First-principles data

We ran r²SCAN+rVV10 with HSE06 band edges on Sb_Se in CsSnSe3 (P-1) (most favourable growth environment for this defect, position 2i, (x, y, z) = (0.19, 0.62, 0.61)) and found that its formation energy for E_F in the middle of the band gap is 1.32 eV.